formula  symmetry  case  functional  remark  ⁵⁵Mn Fermi contact parameter [MHz]  ⁵⁵Mn anisotropic hyperfine coupling b (A∥ = a + 2b) [MHz]
wurtzite GaN  P63mc  B on Ga's site next to Mn on Ga's site, charge 0, spin 2, about C1 symmetry, nucleus: Mn with 4 N at 1.98 to 2.00 Å, part of the defect and with the most spin  DD-PBE0 on HSE06 geometries  transition-metal guests' couplings missed their lab check; the orbital term is left out, and may be large  -93.0  17.0
wurtzite aluminum nitride  P63mc, no. 186  substitutional manganese on the aluminum site (Mn_Al), charge -1, spin 5/2, about C3v symmetry, nucleus: Mn with 4 N at 2.06 to 2.08 Å, part of the defect and with the most spin  DD-PBE0 on HSE06 geometries  transition-metal guests' couplings missed their lab check; the orbital term is left out, and may be large  -108  0.14